{"formula": "wurtzite ZnO", "sg": "P63mc", "case": "N on O's site next to S on O's site, charge +2, spin 1/2, about C1 symmetry, nucleus: Zn with 3 O at 1.95 to 1.97 Å and 1 N at 2.05 Å, 2.05 Å from the atom with the most spin", "xc": "r2SCAN on HSE06 geometries", "remark": "the isotropic part lacks core polarization", "isotropic ⁶⁷Zn hyperfine coupling a [MHz]": -11.7, "axial ⁶⁷Zn hyperfine coupling b (A∥ = a + 2b) [MHz]": 1.33}
{"formula": "wurtzite AlN", "case": "Zn_Al–Zn_Al pair, charge -1, spin 1/2, about Cs symmetry, nucleus: Zn with 4 N at 1.97 to 2.10 Å, part of the defect, 2.1 Å from the atom with the most spin", "xc": "PBEsol on HSE06 geometries", "remark": "the isotropic part lacks core polarization", "isotropic ⁶⁷Zn hyperfine coupling a [MHz]": -19.1, "axial ⁶⁷Zn hyperfine coupling b (A∥ = a + 2b) [MHz]": 6.57}